{"formula": "orthorhombic Ta4W3Ir", "sg": "No. 47", "case": "Ti atom occupying a Ta lattice site (next to 2 Ir and 6 W), 1 of 16 replaced", "xc": "r²SCAN+SOC", "remark": "doubtful: it includes the strain energy of another functional's geometry", "substitution energy [eV]": -0.03}
{"formula": "orthorhombic MgRuIn2", "sg": "No. 63", "case": "(010)-oriented surface, film 10.5 angstroms in thickness", "xc": "HSE12s", "calculated bandgap energy [eV]": 0.00}
{"formula": "monoclinic NaMn3O6", "sg": "No. 12", "case": "(010)-oriented surface, film 16.9 angstroms in thickness", "xc": "r²SCAN+rVV10", "calculated bandgap energy [eV]": 0.00}
{"formula": "V2GaC", "sg": "P63/mmc", "case": "(11-20) surface, 4.4 Å film", "xc": "r²SCAN", "calculated bandgap energy [eV]": 0.00}
{"formula": "tetragonal Ge2C", "sg": "No. 119", "xc": "MACE-MPA-0 (machine-learned potential)", "enthalpy of formation [eV per atom]": 0.44}
{"formula": "α-sodium monouranate", "case": "Ca atom occupying a Na lattice site, 1 of 8 replaced", "xc": "DD-RSH-CAM", "remark": "doubtful: the cells may be in different spin or electronic states, so their differences needn't come from the stated change", "calculated maximum gap around the Fermi energy [eV]": 3.272, "calculated energy separation between the highest filled and lowest empty states [eV]": 0.000, "max. atomic spin moment m_s [μB]": 0.297}
{"formula": "tetragonal Mg4HfAg5", "sg": "No. 123", "case": "(101)-oriented surface, film 9.4 angstroms in thickness", "xc": "MACE-MPA-0 (machine-learned potential)", "surface energy γ [J m-2]": 1.08}
{"formula": "trigonal ScIn2N3", "sg": "No. 164", "xc": "LDA", "calculated maximum gap around the Fermi energy [eV]": 1.190, "calculated energy separation between the highest filled and lowest empty states [eV]": 1.190}
{"formula": "trigonal VTaNbC3", "sg": "No. 156", "case": "neutral Ta antisite on the Nb site (site 2 of 2), 48 atoms/cell", "xc": "PBEsol", "electronic DOS in a window of about ±0.4 eV centered on the Fermi energy [states/eV per atom]": 0.411}
{"formula": "hexagonal LiCl (lithium chloride)", "sg": "No. 194", "case": "neutral Cl monovacancy, 48 atoms/cell", "xc": "WC", "M_tot per cell [μB]": 1, "max. atomic spin moment m_s [μB]": 0.015}
{"formula": "tetragonal Ta2Cr", "sg": "No. 139", "case": "(001)-oriented surface, film 19.3 angstroms in thickness", "xc": "r²SCAN", "surface energy γ [J m-2]": 2.65}
{"formula": "rhombohedral Ag6InGa8", "sg": "No. 148", "case": "neutral Ag antisite on the Ga site (9-fold site), supercell size: 30 atoms, reference: pure elements", "xc": "r²SCAN", "energy of formation [eV]": 0.00}
{"formula": "rhombohedral CaZnAsCl", "sg": "No. 166", "case": "2D sheet, 1-layer-thick film", "xc": "HSE06+D3", "ionization potential [eV]": 5.26}
{"formula": "Zr6GaBi2", "sg": "P-62m", "case": "neutral Zr-on-Bi antisite, 27-atom cell, from the pure elements", "xc": "HSE06", "remark": "doubtful: it includes the strain energy of another functional's geometry", "energy of formation [eV]": 3.56}
{"formula": "monoclinic Ba2Pd6AlB", "sg": "No. 12", "case": "neutral Pd monovacancy, supercell size: 30 atoms, reference: pure elements", "xc": "PBEsol", "remark": "doubtful: it relaxed to a cell whose proportions differ from the given one's by over 8%", "energy of formation [eV]": 1.45}
{"formula": "monoclinic MgCd3Hg4Te8", "sg": "No. 6", "case": "neutral Cd monovacancy (site 3 of 3), supercell size: 32 atoms, reference: pure elements", "xc": "r²SCAN+rVV10", "energy of formation [eV]": 2.49}
{"formula": "orthorhombic TiRhSi", "sg": "No. 62", "case": "(100)-oriented surface, film 12.4 angstroms in thickness", "xc": "r²SCAN", "average nearest-neighbor distance [Å]": 2.443, "extent of the slab's atomic coordinates along the surface normal [Å]": 11.38, "minimum atomic pair distance r_min [Å]": 2.287}
{"formula": "La2YLuO6", "sg": "R3", "xc": "WC", "cell volume per atom [A^3/atom]": 15.5}
{"formula": "tetragonal VW2GeSi5", "sg": "No. 107", "case": "(110)-oriented surface, film 6.8 angstroms in thickness", "xc": "PBEsol", "surface energy γ [J m-2]": 2.38}
{"formula": "Pd5SnGe", "sg": "P4/mmm", "case": "neutral Pd vacancy (11-fold site), 28-atom cell", "xc": "r²SCAN", "electronic DOS in a window of about ±0.4 eV centered on the Fermi energy [states/eV per atom]": 0.238}
{"formula": "rhombohedral Ta2GaC", "sg": "No. 160", "xc": "HSE06", "remark": "doubtful: it includes the strain energy of another functional's geometry", "enthalpy of formation [eV per atom]": -0.64}
{"formula": "Ge7Si7C2", "sg": "Cm", "case": "neutral H interstitial, 32-atom cell", "xc": "HSE06", "calculated energy separation between the highest filled and lowest empty states [eV]": 0.000}
{"formula": "CrRh4", "sg": "I4/m", "xc": "PBEsol+DMFT", "largest persistent d-electron local moment in the paramagnet [μB]": 1.354, "instantaneous d-shell moment (maximum over sites) [μB]": 2.510, "quasiparticle mass enhancement": 1.698}
{"formula": "monoclinic Mg3Cu8In", "sg": "No. 8", "case": "neutral Cu monovacancy (site 6 of 6), 36 atoms/cell", "xc": "PBEsol", "electronic DOS in a window of about ±0.4 eV centered on the Fermi energy [states/eV per atom]": 0.388}
{"formula": "tetragonal Y2PtNi3Si4", "sg": "No. 115", "xc": "HSE06", "electronic DOS in a window of about ±0.4 eV centered on the Fermi energy [states/eV per atom]": 0.351}
{"formula": "Ti4In", "case": "thin film exposing the (010) face, ~8 Å thick ({001} of the parent tetragonal lattice)", "xc": "HSE12", "remark": "doubtful: the cells may be in different spin or electronic states, so their differences needn't come from the stated change", "WF [eV]": 3.63}
{"formula": "rhombohedral Sr2MgV2O8", "sg": "No. 166", "xc": "PBEsol", "remark": "doubtful", "hole eff. mass (directional harmonic avg.) [m0]": 1.774}
{"formula": "Ge4SeSTe2", "case": "2D sheet", "xc": "HSE06", "remark": "doubtful", "EA [eV]": 3.38}
{"formula": "tetragonal Ti2Si", "sg": "No. 140", "xc": "PBEsol", "enthalpy of formation [eV per atom]": -0.74}
{"formula": "cubic SrCuGe", "sg": "No. 198", "xc": "PBEsol", "cell volume per atom [A^3/atom]": 22.6}
{"formula": "hexagonal La2PtPdP2", "sg": "No. 187", "case": "neutral La monovacancy, 24 atoms/cell", "xc": "HISS", "electronic DOS in a window of about ±0.4 eV centered on the Fermi energy [states/eV per atom]": 0.218}
{"formula": "monoclinic La4Ru4AlGa", "sg": "No. 5", "xc": "MACE-MPA-0 (machine-learned potential)", "cell volume per atom [A^3/atom]": 22.1}